{"compound": "KNdS2(10-14) (R-3m) on a SrTiO3(100) (Pm-3m) substrate", "method": "r2SCAN+rVV10 with HSE06 band edges", "remark": "4f levels left out", "valence band offset ΔEv (positive if lower in SrTiO3) [eV]": 1.47, "conduction band offset ΔEc (positive if lower in SrTiO3) [eV]": 1.21}
{"compound": "Li2S(110) (Fm-3m) on an InSb(110) (F-43m) substrate", "method": "r2SCAN+rVV10 with HSE06 band edges", "valence band offset ΔEv (positive if lower in InSb) [eV]": -1.94, "conduction band offset ΔEc (positive if lower in InSb) [eV]": 2.29}
{"compound": "SrMg2As2(0001) (P-3m1) on a B(10-11) (R-3m) substrate", "method": "r2SCAN+rVV10 with HSE06 band edges", "valence band offset ΔEv (positive if lower in B) [eV]": -0.470, "conduction band offset ΔEc (positive if lower in B) [eV]": -0.665}
{"compound": "SrF2(110) (Fm-3m) on an InP(100) (F-43m) substrate, coincidence cell 4", "observed": "the interface of SrF2 with InP: valence band offset 6.4 eV (in size, (001) face, photoemission), conduction band offset 3.46 eV (in size, (001) face, photoemission)", "method": "r2SCAN+rVV10 with HSE06 band edges", "valence band offset ΔEv (positive if lower in InP) [eV]": -5.29, "conduction band offset ΔEc (positive if lower in InP) [eV]": 2.40}
{"compound": "CaHBr(001) (P4/nmm) on a ZnO(11-20) (P6_3mc) substrate", "method": "r2SCAN+rVV10 with HSE06 band edges", "valence band offset ΔEv (positive if lower in ZnO) [eV]": -0.490, "conduction band offset ΔEc (positive if lower in ZnO) [eV]": 2.14}
{"compound": "Ba5Ta4O15(0001) (P-3m1) on a ZnO(11-20) (P6_3mc) substrate", "method": "r2SCAN+rVV10 with HSE06 band edges", "valence band offset ΔEv (positive if lower in ZnO) [eV]": -0.605, "conduction band offset ΔEc (positive if lower in ZnO) [eV]": 1.22}
{"compound": "AgAlSe2(101) (I-42d) on an Y3GaO6(110) (Cmc2_1) substrate", "method": "r2SCAN+rVV10 with HSE06 band edges", "valence band offset ΔEv (positive if lower in Y3GaO6) [eV]": 2.07, "conduction band offset ΔEc (positive if lower in Y3GaO6) [eV]": -1.05}
{"compound": "GaAs(110) (F-43m) on an InGaSb2(100) (P-4m2) [zincblende (110)] substrate", "method": "r2SCAN+rVV10 with HSE06 band edges", "valence band offset ΔEv (positive if lower in InGaSb2) [eV]": -0.231, "conduction band offset ΔEc (positive if lower in InGaSb2) [eV]": 0.963}
{"compound": "ZnF2(110) (P4_2/mnm) on a BeO2H2(001) (P2_12_12_1) substrate", "method": "r2SCAN+rVV10 with HSE06 band edges", "valence band offset ΔEv (positive if lower in BeO2H2) [eV]": -0.680, "conduction band offset ΔEc (positive if lower in BeO2H2) [eV]": -2.13}
{"compound": "CsCuO(100) (Cmcm) on a HfO2(110) (Fm-3m) substrate", "method": "r2SCAN+rVV10 with HSE06 band edges", "valence band offset ΔEv (positive if lower in HfO2) [eV]": 2.17, "conduction band offset ΔEc (positive if lower in HfO2) [eV]": -1.08}
{"compound": "P-3m1 CaMg2N2(10-11) on P21/c As2S3(010)", "method": "r2SCAN+rVV10 with HSE06 band edges", "valence band offset ΔEv (positive if lower in As2S3) [eV]": 1.49, "conduction band offset ΔEc (positive if lower in As2S3) [eV]": 2.09}
{"compound": "Ba4As2O(001) (I4/mmm) on an Y3Al5O12(100) (Ia-3d) substrate", "method": "r2SCAN+rVV10 with HSE06 band edges", "valence band offset ΔEv (positive if lower in Y3Al5O12) [eV]": 3.59, "conduction band offset ΔEc (positive if lower in Y3Al5O12) [eV]": -1.52}